Calculated properties

* chlorinated α-Al2O3(0001), with 5.1 terminal Cl and 5.1 bridging OH per nm²: r2SCAN ΔSCF on r2SCAN+rVV10 geometries (remark: its lab check passed, but had no case like this; its calibration, in a metal, may not carry over) vacuum-referenced Al 2p3/2 XPS binding energy of the interior component at a depth of roughly 6 Å (calibrated to a single measured peak) 81.35 eV